Calculated properties

According to r2SCAN, Bi2Mg2Ba(11-22) (No. 164) has a surface energy γ of 0.55 J/m².
At the r2SCAN level, Zr3HfMgY2Li2N8 (No. 1) shows a formation energy of -1.57 eV atom⁻¹.
According to r2SCAN, SiO4S (No. 14) has a V/N of 14.3 Å³/atom.
At the r2SCAN level, NiCsTe (No. 62) shows a modulus of rigidity (G) of 10 GPa and an elastic modulus (E) of 26 GPa.
At the r2SCAN level, AlTcGe (No. 123) (temperature: 300) (remark: without scattering by electrons; metallic, and in good metals electrons carry most of the heat; the lattice part leaves out scattering by electrons, so may be too high) shows a maximum directional lattice thermal conductivity at 300 K from the Boltzmann transport equation with r2SCAN of 14.49 W/m·K, an isotopically pure average lattice thermal conductivity at 300 K (r2SCAN, BTE) of 13.49 W/m·K, a κph,a (300 K, r2SCAN BTE) of 14.49 W/m·K, a lattice thermal conductivity along the b axis at 300 K (BTE, r2SCAN) of 14.49 W/m·K and a lattice contribution to the c-axis thermal conductivity at 300 K from Boltzmann transport theory at the r2SCAN level of 9.41 W/m·K.
At the HSE06 level, Cd4SnAs2Se3 (I-4m2) shows a calculated minimum direct band gap of 0.57 eV.
At the r2SCAN level, InAlO3 (R3c) shows a V/N of 10.2 Å³/atom.
According to r2SCANh, TiGaCdLaO6 (No. 7) has a total magnetic moment per atom of 0.00 μB per atom.
At the r2SCAN level, B2 CuPd(210) shows a workfunction of 4.82 eV.
At the rev-vdW-DF2 level, AuBiPb3S5 (No. 8) shows a calculated energy band gap of 0.84 eV.
At the r2SCAN+U level, NiK3O4 (No. 42) shows a volumetric mass density of 2.92 g/cm^3 and an energy relative to competing phases of 172 meV/atom.
At the Boltzmann equation in PET-MAD, on a structure that the potential relaxed and DFT didn't level, ZnCs2O2 (No. 61) (temperature: 300) shows a mean ratio of phonon linewidth to phonon frequency at 300 K from the Boltzmann equation with MLIP force constants of 11.53 %.
According to r2SCAN+rVV10, SnPTe3(0001) (No. 148) has an ionisation energy of 4.92 eV.
At the r2SCAN+rVV10 level, ordered Hg0.5Zn0.5S (No. 122) (temperature: 300) shows a maximum directional lattice thermal conductivity at 300 K from the Boltzmann transport equation with r2SCAN of 1.15 W/m·K, an isotopically pure average lattice thermal conductivity at 300 K (r2SCAN, BTE) of 1.10 W/m·K, a four-phonon scattering fraction for heat-carrying modes at 300 K from the Boltzmann transport equation with r2SCAN of 35.5 %, a r2SCAN BTE mean free path Λ50 at 50% thermal conductivity accumulation at 300 K of 9.3 nm, a κph,a (300 K, r2SCAN BTE) of 1.06 W/m·K and a lattice thermal conductivity along the b axis at 300 K (BTE, r2SCAN) of 1.06 W/m·K.
According to perturbation theory (r2SCAN), Pb3Ge10Te10S3 (No. 146) (temperature: 300, bands: hse06, carriers: holes, doping: 19) has a high-frequency dielectric constant used as input to AMSET of 24.9.
According to DD-RSH-CAM with spin-orbit coupling, Li5MgZnAs3 (Cm) has a calculated energy band gap of 1.78 eV.
According to r2SCAN, Nb4Zr4AgBa4K3O24 (No. 215) has a volumetric mass density of 5.69 g/cm^3, an energy relative to competing phases of 9 meV/atom and an E_coh of 6.36 eV atom⁻¹.
According to r2SCAN+rVV10, PdRb4 (No. 59) has a V/N of 66.4 Å³/atom.
According to r2SCAN, Ti2Al2GeO9 (No. 15) has a V/N of 9.5 Å³/atom.
At the r2SCAN level, TaHfKRbON3 (No. 160) shows a V/N of 14.5 Å³/atom.
At the r2SCAN level, the (141) surface of HfTiO4 (Pca21) shows a surface energy γ of 1.28 J/m².
At the r2SCAN+U level, MnCoO2 (No. 122) shows a volumetric mass density of 4.83 g/cm^3 and an energy relative to competing phases of 19 meV/atom.
According to r2SCAN, Al2MgSiP4 (No. 26) has an εs of 9.8.
At the r2SCAN+rVV10 level, GaTlO2 (No. 5) shows a V/N of 15.3 Å³/atom.
At the r2SCAN level, NiScAs (No. 216) shows a formation energy of -1.08 eV atom⁻¹.
At the HSE06 level, ZnSiF6 (No. 148) (temperature: 300) shows a κL along the highest-κL direction (BTE, HSE06, 300 K) of 3.98 W/m·K, a mean phonon thermal conductivity κph at 300 K for isotopically pure material (Boltzmann transport, HSE06) of 3.27 W/m·K, a 4ph share of the total scattering rate of heat-carrying phonons at 300 K (HSE06 phonon BTE) of 21.2 %, a mean free path above which phonons carry half of the heat at 300 K (Boltzmann transport, HSE06) of 14.9 nm, an aa component of the lattice thermal conductivity tensor at 300 K (phonon Boltzmann equation, DFT-HSE06) of 2.89 W/m·K and a lattice contribution to the thermal conductivity along b at 300 K (Boltzmann transport, HSE06 hybrid functional) of 2.89 W/m·K.
According to the bands' velocities (r2SCAN, with PBEsol's spin-orbit correction), ZrHfScN3 (No. 107) (spin-orbit: if heavy) has a plasma frequency (r2SCAN, with any SOC correction) of 6.87 eV.
At the r2SCAN+rVV10 level, GaGe2AsH2Cl2 (No. 156) shows a formation energy of -0.43 eV atom⁻¹.
According to r2SCAN, Ir3Ru2Mg (No. 31) has a modulus of rigidity (G) of 142 GPa and an elastic modulus (E) of 365 GPa.
At the r2SCAN, with independent particles level, ZrRu3C (Pm-3m) shows a k (film, λ = 365 nm) of 4.62 and a n (film, λ = 365 nm) of 4.25.
According to r2SCAN, quasi-harmonic to first order, CoScB2O6 (No. 148) has an average linear CTE at 300 K (r2SCAN) of 4.8 ×10⁻⁶ K⁻¹, a r2SCAN average linear TEC in the range 300–1000 K of 6.4 ×10⁻⁶ K⁻¹, a r2SCAN-calculated mean Grüneisen constant at 300 K of 0.99 and a thermal pressure coefficient αK_T at 300 K calculated with r²SCAN of 2.74 MPa/K.
According to r2SCAN, RhFe3 (No. 225) has a calculated energy band gap of 0.00 eV.